formula & symmetry & method & result \\
\hline
caesium fluorochromate & Cc & hybrid DFT (HSE06) & theoretical least direct gap 4.44 eV \\
monoclinic Zn$_2$MnPd$_2$O$_8$ & C2/m, No. 12 & hybrid DFT (HSE06) & theoretical least direct gap 2.80 eV; theoretical band gap with spin-orbit coupling 2.63 eV \\